DFT results

According to LDA on r2SCAN+rVV10 geometries, a free-standing α-PbO$_{2}$-type (Pbcn) SnO$_{2}$(001) slab with 10 cation layers (indexed with a = 4.7 Å, b = 5.7 Å, c = 5.2 Å, no adsorbates) (remark: not checked against measurements) has a surface energy (mean of both faces) of 1.8 J m⁻², an energy relative to bulk rutile (P42/mnm) of 336.0 meV per cation, an energy of the parent bulk crystal relative to bulk rutile (P42/mnm) of 36.8 meV per cation and an abs. face-to-face vacuum-level offset of 0.00 eV.

According to HSE06 hybrid DFT, a Hf atom (bonded to 5 O at 1.89 to 2.25 Å; 3.3 Å into the amorphous HfO2 from the SiO2/HfO2 interface nearest the channel's lower face) in a stack of (001) silicon with HfO$_{2}$ over a nitrogen-containing SiO$_{2}$ interlayer (remark: one small model of the interface) has a ground-state IAO charge of Hf of 1.58 e.